Calculations on ZrTiPd in P4/nmm with DFT (r2SCAN) yield a total magnetic moment per atom of 0.0 Bohr magnetons per atom.

With DFT (r2SCAN), we obtain for intermetallic Pd2Cu3 in P4/mmm a compression modulus of 172 GPa.

With r2SCAN+rVV10, we obtain for intermetallic Ag2CdIn2Sn in R3m an elongation of the equilibrium morphology of 1, an equilibrium crystal shape (ECS) flatness of 1.05, a relative area of the most exposed facet family in the Wulff construction of 22 %, an area-averaged γ of the equilibrium crystal shape (ECS) of 0.782 J m⁻², a 5 nm particle formation energy of 0.142 eV atom⁻¹ and an equilibrium crystal shape (ECS) sphericity Ψ of 0.98.

Calculations on a Co-for-Fe substitution (Co_Fe) in half-Heusler TiFeTe with the study of a defect (r2SCAN, against HSE06's band edges) yield a ΔHf of the defect at EF = E_VBM + Eg/2 in its most favorable growth limit of 0.04 eV.

With hybrid DFT (HSE06), we obtain for lithium borocarbide in P6_3/mmc a theoretical electronic band gap of 1.6 eV.

Calculations on scandium hafnium nitride (ScHf3N2) in P6_3/mmc with DFT (r2SCAN) yield a G-modulus of 111 GPa and a Young modulus of 270 GPa.

Calculations on titanium vanadium sulfide (Ti7VS24) in Cm with r2SCAN+rVV10 yield a formation energy per atom of -1.1 eV atom⁻¹.

With hybrid DFT (HSE06), we obtain for europium gadolinium beryllium oxide (EuGd2BeO5) in P2_1/c a theoretical Eg^dir of 2.75 eV.